{"formula": "amorphous InGaZnO4 with a low mass density of 5.53 g cm⁻³", "case": "O atom (bonded to 2 Ga and 1 Zn; 3.47 Å from the defect) at an O vacancy (charge +2; the missing O was bonded to 1 In and 3 Zn; nearest metals Zn at 2.1 Å, In at 2.2 Å, Zn at 2.7 Å, Zn at 2.8 Å and Ga at 3.3 Å)", "xc": "DFT (r2SCAN)", "remark": "such values missed their lab check; a learned potential made the glass; the sign means little, as η is near 1", "nuclear quadrupole coupling constant C_Q of ¹⁷O [MHz]": 5.17, "EFG asymmetry parameter η": 0.93}
{"formula": "amorphous indium gallium zinc oxide with an atomic ratio of In:Ga:Zn = 2:1:1", "case": "O atom (bonded to 1 In, 1 Ga and 1 Zn at 1.86 to 2.14 Å), defect-free, quenched sample 2", "xc": "DFT (r2SCAN)", "remark": "such values missed their lab check; a learned potential made the glass", "nuclear quadrupole coupling constant C_Q of ¹⁷O [MHz]": 4.12, "EFG asymmetry parameter η": 0.77}
{"formula": "amorphous Ga2O3", "case": "O atom (bonded to 3 Ga; 2.66 Å from the defect) at interstitial H (charge -1; as a hydroxyl; nearest metals Ga at 2.4 Å, Ga at 2.4 Å, Ga at 2.5 Å, Ga at 2.8 Å and Ga at 3.2 Å)", "xc": "HSE06 on r2SCAN geometries", "remark": "such values missed their lab check; a learned potential made the glass; metals trap two of the electrons, and in HSE06 such forms are almost never as stable as charge +1; includes a lasting rearrangement of the glass", "nuclear quadrupole coupling constant C_Q of ¹⁷O [MHz]": 6.45}